Computed values

At the GW (G₀W₀@HSE06) level, Ta$_3$Cl$_7$ (space group Cmce, No. 64) (start: HSE06) shows a calculated E$_{gap}$ of 2.51 eV.
At the DFT-r2SCAN level, Sr$_2$InF$_7$ (space group Aem2, No. 39) shows a calculated E$_{gap}$ of 5.11 eV.
According to DFT-HSE06, K$_2$PbCl$_6$ (space group Fm$\bar{3}$m, No. 225) has a calculated E$_{gap}$ of 2.21 eV.
At the DFT-HSE06 level, LiBe$_2$BC$_2$ (space group I4/mmm, No. 139) shows a calculated E$_{gap}$ of 1.36 eV.
At the DFT-HSE06 level, TlMo$_3$O$_8$ (space group P$\bar{3}$m1, No. 164) shows a calculated E$_{gap}$ of 1.86 eV.
At the r²SCAN+rVV10 level, AlCl2F (space group #71) shows a calculated E$_{gap}$ of 6.09 eV.
According to r²SCAN+rVV10, Ba$_2$La$_6$O$_{11}$ (space group P$\bar{3}$m1, No. 164) has a calculated E$_{gap}$ of 3.71 eV.
At the DFT-HSE06 level, Ba$_3$SnI$_2$ (space group C2/m, No. 12) shows a calculated E$_{gap}$ of 0.40 eV.